First-principles data

Within r²SCAN+rVV10, the (31-1) surface of GdCd7Zn8AsTe7Se8 (space group Cm) is found to have a surface energy of 0.48 J/m².
Within r²SCAN's harmonic phonons, YI3 (space group R-3) is found to have a zero-point shift of the gap at a fixed lattice, with r2SCAN's phonons of -142 meV and a shift of the gap at 300 K at a fixed lattice, with r2SCAN's phonons of -355 meV.
triclinic AlVMoO$_7$ (space group P-1, #2) was studied in r²SCAN, where its mean surface energy of the equilibrium shape equals 0.42 J/m², its share of the equilibrium shape on its main form of face equals 49 %, its flatness of the equilibrium shape equals 1.68, its elongation of the equilibrium shape equals 1.35, its sphericity of the equilibrium shape equals 0.80 and its formation energy of a 5 nm particle equals -2.495 eV per atom.
tetragonal CuCo$_2$InS$_4$ (space group I-42m, #121) was studied in r²SCAN, where its largest atomic moment equals 2.22 μB, its magnetisation equals 0.00 T and its lead of parallel spins over the best other order equals -135 meV per magnetic atom.
trigonal Cs$_2$Pd$_4$Al$_3$Ge$_2$ (space group P-3m1, #164) was studied in r²SCAN+rVV10, where its volume equals 24.7 Å³ per atom.
hexagonal Ti$_7$In$_2$B$_{12}$ (space group P-6m2, #187) was studied in r²SCAN, where its mean surface energy of the equilibrium shape equals 0.84 J/m², its share of the equilibrium shape on its main form of face equals 80 %, its flatness of the equilibrium shape equals 8.85 and its elongation of the equilibrium shape equals 1.
Within HSE, GaCr3O6 (space group I41/amd) is found to have a magnetic moment of 0.00 μB per atom.
The (11-2) surface of PtGe5As2 (space group P-1) (slab: large) was studied in learned potential, on a structure that it relaxed and DFT didn't, where its adsorption energy of CO by a learned potential, on a structure that it relaxed and DFT didn't equals -0.66 eV.
hexagonal WS$_2$ (space group P6$_3$/mmc, #194) was studied in HSE06+D3, where its computed least direct gap equals 2.40 eV, its computed band gap with spin-orbit coupling equals 1.24 eV, its density equals 8.19 g/cm³ and its energy above competing phases equals -911 meV/atom. As measured, it has a smallest direct gap of 2.0 eV (300 K, A exciton transition energy, exciton binding not added), a band gap of 1.4 eV (indirect, bulk) and a density of 7.5 g/cm³ (hexagonal, 298 K).
Within r²SCAN+rVV10, orthorhombic CrV$_2$Te$_3$ (space group Cmcm, #63) is found to have a density of 6.53 g/cm³, an energy above competing phases of 45 meV/atom, a cohesive energy of 4.03 eV/atom and a states at Fermi level of 0.15 per eV per atom.
The (13-1) surface of Ba4Sr2C9 (space group C2/m) was studied in the study of adsorption in HSE06+D4 (starting from r²SCAN's structures), where its adsorption energy of O by HSE06+D4 equals -0.65 eV, its adsorption energy of S by HSE06+D4 equals -1.99 eV and its adsorption energy of O less that of S by HSE06+D4 equals 1.34 eV.
cubic Dy$_3$SbO$_6$ (space group I2$_1$3, #199) was studied in r²SCAN (remark: 4f moments left out), where its magnetic moment equals 0.00 μB per atom.
Within r²SCAN+rVV10, trigonal Ba$_3$(CN$_2$)$_2$ (space group P-3m1, #164) is found to have a density of 3.59 g/cm³, a cohesive energy of 5.38 eV/atom and a states at Fermi level of 0.216 per eV per atom.
Within r²SCAN, hexagonal Ni$_7$Cu$_5$ (space group P6$_3$, #173) is found to have a volume of 10.9 Å³ per atom.
Within r²SCAN+rVV10, the (061) surface of CuI (space group Cmcm) is found to have a surface energy of 0.14 J/m².
orthorhombic NiPbBi$_2$(103) surface (space group Pnma, #62) (spin polarisation off) was studied in r²SCAN, where its surface energy equals 0.18 J/m².